Computed values

Compound & Space group & Method & Remark & Formation energy referenced to the F$\bar{4}$3m phases of GaP and GaN [meV/atom] \\
\hline
Ga$_{4}$PN$_{3}$ & P$\bar{4}$3m & PBE & doubtful: it includes the strain energy of another functional's geometry & 187.4 \\
Ga$_{4}$P$_{3}$N & P$\bar{4}$3m & PET-MAD-S 1.6 (machine-learned potential) & - & 165.5 \\